Computed values

When the B_Al defect in monoclinic YAl3N4 (Cm) (an ordered alloy, on the 2a site with 4 N neighbours at a mean 1.92 Å) is calculated with HSE06 hybrid DFT (remark: this charge state isn't settled), the distance from the B atom to its nearest neighbour, N (charge +4) is 1.45 Å, the displacement of the B atom from the lattice site (charge +4) is 0.39 Å, the distance from the B atom to its nearest neighbour, N (charge +3) is 1.47 Å, the displacement of the B atom from the lattice site (charge +3) is 0.34 Å, the distance from the B atom to its nearest neighbour, N (charge 0) is 1.46 Å and the displacement of the B atom from the lattice site (charge 0) is 0.75 Å.